At the GGA-PBEsol level, TiHfN [Pmn2₁] shows a formation energy from the elements of -1.41 eV/atom.

At the GGA-PBE level, substitutional Ta on the Ti site in tausonite (TiSrO₃) (1 out of 8) shows a cell parameter a of 3.959 Å, an average bond length at the dopant site (6 nearest neighbors) of 1.983 Å and a relative change in volume per atom of 1.373 %.

At the GGA-PBEsol level, neutral P on the As site (next to 2 Al and 2 In) in Al₆InP₅As₂ [Imm2] (28-atom supercell) shows an average outward relaxation of the first-neighbor shell around the defect of -0.060 Å and a greatest distance moved by any host atom of 0.064 Å.

At the MACE-MPA-0+D3(BJ) (machine-learned potential) level, Sn₃Se₂S₄ [P1̄] shows a formation energy from the elements of -0.51 eV/atom.

At the rev-vdW-DF2 level, a sheet of Ge₂Sc₂Se₅ [P3̄m1] (2-layer) shows a cleavage energy Ecl of 0.28 J m⁻².

At the GGA-PBEsol level, Mn₂SrP₂ [P3̄m1] shows an average volume per atom of 17.4 Å3/atom.

At the DFT-LDA level, neutral P on the Al site (site 3 of 4) in Al₄In₂NP₅ [P1] (24-atom simulation cell, with respect to the elemental phases) shows an energy of formation of 2.31 eV.

At the WC level, the FeB₄ (010) surface [Pnnm] (film thickness 5.3 Å) shows a density of states N(E) averaged over approximately EF ± 0.2 eV of 0.429 states/eV per atom, a DOS spin polarization near EF of -30.64 % and a largest atomic spin magnetic moment of 0.513 μB.

According to GGA-PBEsol, the SnZnCTe (112̄0) surface [R3m] (film thickness 7.6 Å) has an IP of 4.84 eV.

At the r2SCAN meta-GGA level, the Ni₃Pd₂ (100) surface [C2/m] (film thickness 11.2 Å) shows a work function of 4.63 eV.

At the PBE0@PBE level, the (001) surface of TlCl [Fm-3m] (16.3 Å film) shows a calculated lowest direct bandgap of 4.274 eV. Experimentally, bulk TlCl (CsCl structure, Pm-3m) has a smallest direct gap of 3.41 eV (4.2 K, X6+ to X6-).

At the rev-vdW-DF2 level, substitutional Cl on the C site (site 5 of 5) in ZrHfAl₄C₅ [Cm] (1 out of 15) shows a density of states N(E) averaged over approximately EF ± 0.4 eV of 0.110 states/eV per atom.

According to PW91, Cd₄Te₃Se [R3m] (biaxially strained by -3% in the (111) plane) has a calculated maximum gap around the Fermi energy of 0.607 eV and a calculated E_gap (HOMO-LUMO) of 0.607 eV.

According to GGA-PBEsol, the lacunar spinel Ta₄GaSe₈ (001) surface (film thickness 15.5 Å) has a nearest-neighbor distance averaged over all atoms of 2.484 Å, a film thickness t from the outermost nuclear positions of 13.34 Å and a minimum atomic pair distance r_min of 2.437 Å.

At the PBE0@PBE level, ZrHfInTlO₆ [Cm] shows a calculated band-gap energy of 4.61 eV.

At the GGA-PBE level, a neutral Ba vacancy (9-fold site) in orthorhombic BaSi2 [Pnma] (24-atom cell) (remark: doubtful) shows a calculated maximum gap around the Fermi energy of 0.636 eV. In experiments on undoped BaSi2 (Pnma), the band gap is 1.3 eV.

According to GGA-PBE, the (010) surface of orthorhombic CaCl2 [Pnnm] (9.7 Å film) has an IP of 7.84 eV.

At the GGA-PBE level, Mo substituting for Mn in Mn [Fm-3m] (12.5% Mo) (remark: doubtful: the cells may be in different spin or electronic states, so their differences needn't come from the stated change) shows a cell parameter a of 3.609 Å, an average bond length at the dopant site (12 nearest neighbors) of 2.552 Å and a relative change in volume per atom of 8.749 %.

According to r2SCAN meta-GGA, Ti₄CN [I4̄m2] has a density of states N(E) averaged over approximately EF ± 0.2 eV of 0.469 states/eV per atom.

At the DFT-LDA level, Zr₃HfO₄S₂Te₂ [P1] shows an average volume per atom of 16.3 Å3/atom.

At the GGA-PBE level, the CuW (110) surface [P4/mmm] (film thickness 3.7 Å) shows an E_surf of 2.08 J m⁻².

At the GGA-PBEsol level, the AlGaInAs₃ (112̄0) surface [P3m1] (film thickness 8.2 Å) shows an E_surf of 0.63 J m⁻².

At the vdW-DF-cx level, the ZrHfN₂ (001) surface [I4₁/amd] (film thickness 4.5 Å) shows a work function of 2.10 eV.

At the PET-OMAD-S+D3(BJ) (machine-learned potential) level, Zn substituting for Ga in GaIn2P2As [P3m1] (1 in 4) shows an energy of substitution of 0.72 eV.